Simulation summary

Task: estimate the HSE06 result for the lithium lutetium ruthenium oxide LiLu$_2$RuO$_6$ (space group P2$_1$/c) (-2.4% strain along [010], no Poisson relaxation) (remark: without LO-TO splitting).
Answer: highest zone-center phonon 731 cm⁻¹

Q: What does PBEsol give for thallium gallium disulfide (space group I4/mcm) (remark: without LO-TO splitting)?
A: The highest zone-center phonon is 379 cm⁻¹.

Task: estimate the PET-OMat-S (machine-learned potential) result for the Ba-Eu-Mg compound BaEu$_4$Mg (space group P4/mmm).
Answer: shear modulus (Hill average) 8.15 GPa, Young's modulus (Hill average) 19.74 GPa, elastic constant C11 22.58 GPa, elastic constant C12 3.04 GPa, elastic constant C13 9.20 GPa and elastic constant C33 14.45 GPa

Q: What does MACE-MPA-0 (machine-learned potential) give for the barium bismuth aluminum oxide BaBi$_2$Al$_2$O$_7$ (space group R32) (-1.5% isotropic strain within the (0001) plane) (remark: without LO-TO splitting)?
A: The highest zone-center phonon is 859 cm⁻¹.

Q: What does rVV10 give for CaCrBr$_5$Cl (space group P1)?
A: The calculated band gap is 0.00 eV.

Task: estimate the HISS+SOC result for the Li-Lu-Pd-Sn compound LiLuPdSn (space group F$\bar{4}$3m) (fixed LiLuNiSn cell).
Answer: calculated band gap 0.64 eV

Q: What does HSE06 give for ordered ZnHf$_{0.5}$Ti$_{0.5}$O$_3$ (space group R3)?
A: The volume is 10.9 Å³ per atom.

Q: What does HSE06 give for the Ti-Co compound Ti$_3$Co (space group Immm) (applied [100]–[001] shear of +4.5%)?
A: The density of states within about 0.2 eV of the Fermi level is 0.764 states/eV per atom, the mean Fermi velocity is 3.330 10⁵ m/s, the energy relative to the unstrained cell is 6.731 meV/atom and the shear stress is 3.242 GPa.

Task: estimate the r2SCANh result for the bismuth thallium selenide BiTlSe$_3$ (space group R3m) (fixed BiInSe$_3$ cell).
Answer: calculated smallest direct gap 1.282 eV

Q: What does PBEsol give for ordered Sn$_{0.2}$Si$_{0.3}$Ge$_{0.5}$ (space group R3m) (applied [0001]–[1$\bar{1}$00] shear of +1.5%)?
A: The lowest optical phonon at the zone centre (negative if imaginary) is 36.00 cm⁻¹.

Task: estimate the PET-MAD-S 1.6 (machine-learned potential) result for the sodium silver aluminum fluoride NaAg$_2$AlF$_6$ (space group Fm$\bar{3}$m).
Answer: formation energy -2.65 eV per atom

Q: What does PBEsol give for the niobium carbide Nb$_4$C$_3$ (space group C2/m)?
A: The volume is 12.3 Å³ per atom.

Task: estimate the PBEsol result for the Sc-Pd-Ni-Cu compound Sc$_4$PdNi$_2$Cu (space group R$\bar{3}$m) (+0.5% isotropic strain within the (10$\bar{1}$0) plane).
Answer: lowest optical phonon at the zone centre (negative if imaginary) 73.88 cm⁻¹

Q: What does PET-MAD-S 1.6 (machine-learned potential) give for SrGa4 (space group I4/mmm)?
A: The lowest optical phonon at the zone centre (negative if imaginary) is 50.18 cm⁻¹.

Task: estimate the PET-OMat-S (machine-learned potential) result for Cr3N2 (space group R-3m) (remark: without LO-TO splitting).
Answer: highest zone-center phonon 536 cm⁻¹

Q: What does MACE-MPA-0+D3(BJ) (machine-learned potential) give for yellow mercuric iodide (space group Cmc2$_1$) (0.5 GPa) (remark: without LO-TO splitting)?
A: The highest zone-center phonon is 180 cm⁻¹.
In the lab, HgI2 (red, P42/nmc) at ambient pressure shows a highest zone-centre phonon of 144 cm⁻¹ (single crystal, B1g mode; some weaker modes not observed, Raman).

Task: estimate the r2SCAN result for RbBaSbCl6 (space group P312).
Answer: volume 37.4 Å³ per atom

Q: What does PET-OMat-S+D3(BJ) (machine-learned potential) give for Al$_3$PAs$_2$ (space group P3m1) (+1.6% isotropic strain within the (0001) plane)?
A: The volume is 22.4 Å³ per atom.

Q: What does HSE06 give for LaSc2InN (space group P4/mmm)?
A: The density of states within about 0.4 eV of the Fermi level is 0.474 states/eV per atom and the highest zone-centre vibration of the computed cell is 436.4 cm⁻¹.

Task: estimate the DD-r2SCANH result for LaSH (space group P$\bar{6}$m2).
Answer: calculated band gap 3.30 eV

Task: estimate the PBEsol result for the iridium palladium silicide Ir$_2$PdSi$_2$ (space group P4/mbm).
Answer: resistivity from phonons at 300 K (in the basal plane) 25.93 μΩ cm, resistivity from phonons at 300 K (along c) 15.34 μΩ cm, electron-phonon coupling constant λ 0.446 and electrons' mean free path at 300 K 7.766 nm

Q: What does vdW-DF3-opt2 give for In4P3As (space group P3m1) (+1.6% uniaxial strain along [0001])?
A: The volume is 26.9 Å³ per atom.

Q: What does revTPSS give for CdGaSbSe (space group R3m)?
A: The calculated band gap is 0.29 eV.

Q: What does PBEsol on HSE06 bands with spin–orbit coupling give for the indium aluminum oxide InAlO$_3$ (space group R3m) (-2.4% isotropic strain within the (11$\bar{2}$0) plane)?
A: The electron mobility at 300 K (mean over directions) is 306.1 cm²/(V s), the electron mobility at 300 K (in the strained plane, on average) is 293.8 cm²/(V s) and the electron mobility at 300 K (normal to the strained plane) is 330.8 cm²/(V s).

Q: What does PBEsol give for the calcium hafnium antimonide CaHfSb (space group P4/nmm)?
A: The density of states within about 0.2 eV of the Fermi level is 0.370 states/eV per atom, the shear modulus (Hill average) is 37.86 GPa, the Young's modulus (Hill average) is 95.61 GPa, the elastic constant C11 is 112.3 GPa, the elastic constant C12 is 67.70 GPa and the elastic constant C13 is 32.93 GPa.

Task: estimate the MS1 result for InBP2 (space group Pmc21).
Answer: electron effective mass 0.36 electron masses

Task: estimate the PBEsol result for the Ca-Au-Zn compound Ca$_2$AuZn$_3$ (space group Cm).
Answer: longitudinal speed of sound in a polycrystal 3.700 km/s, transverse speed of sound in a polycrystal 1.841 km/s and elastic Debye temperature 225.2 K

Task: estimate the r2SCANh result for Fr$_2$NaGaClF$_5$ (space group I4mm).
Answer: calculated band gap 5.75 eV

Q: What does PBEsol give for the hafnium molybdenum oxide HfMo$_2$O (space group Cmmm)?
A: The calculated band gap is 0.00 eV.

Task: estimate the HSEsol result for the V-Ti-Rh compound VTiRh$_6$ (space group P4/mmm).
Answer: volume 13.2 Å³ per atom

Task: estimate the r2SCAN result for the cesium palladium hydride Cs$_2$PdH$_4$ (space group I4/mmm).
Answer: volume 24.8 Å³ per atom

Task: estimate the B1WC result for ordered MgSn$_{0.5}$Ge$_{0.5}$O$_3$ (space group R3).
Answer: calculated band gap 4.75 eV